Calculated properties

Q: What does PBEsol give for tetragonal TaCrC2 [No. 123]?
A: The formation energy is -0.21 eV per atom.